{"compound": "Sm2PtO4", "space_group": "Cmce", "system": "neutral O vacancy", "method": "r²SCAN", "remark": "4f moments left out", "vacancy-induced Δμ_tot [Bohr magnetons]": 0.00}